PBEsol gives NiAs-type MoN (P6<sub>3</sub>/mmc, #194) (+1.6% equibiaxial strain in (11-20)) a strain normal to the (11-20) plane of -1.126 %.

PBEsol gives Li2TaNbO6 (R3) (+1.5% biaxial strain in the (11-20) plane) a strain normal to the (11-20) plane of -0.917 %.

PBE gives SnSi6C7 (R3m) (-2% biaxial strain in the (11-20) plane) a strain normal to the (11-20) plane of 0.820 %.

rev-vdW-DF2 predicts that Mn<sub>2</sub>AsP<sub>2</sub> (P6<sub>3</sub>/mmc, #194) (+1.5% equibiaxial strain in (11-20)) has a strain normal to the (11-20) plane of -1.066 %.

PBE predicts that chromium molybdenum nitride (CrMoN<sub>2</sub>) (P-3m1, #164) (-0.75% equibiaxial strain in (11-20)) (remark: doubtful) has a strain normal to the (11-20) plane of 0.515 %.

LDA predicts that 2H-CuGaO2 (P63/mmc) (+1% biaxial strain in the (11-20) plane) has a strain normal to the (11-20) plane of -0.791 %.

PBE gives ordered Sc<sub>0.5</sub>Ga<sub>0.5</sub>N (P3m1, #156) (-1% equibiaxial strain in (11-20)) a strain normal to the (11-20) plane of 0.922 %.

PBEsol gives ordered Cd<sub>0.5</sub>Zn<sub>0.5</sub>S (P3m1, #156) (-1% equibiaxial strain in (11-20)) a strain normal to the (11-20) plane of 1.071 %.

PBE predicts that hexagonal AlYO<sub>3</sub> (P6<sub>3</sub>/mmc, #194) (+4.5% equibiaxial strain in (11-20)) has a strain normal to the (11-20) plane of -3.775 %.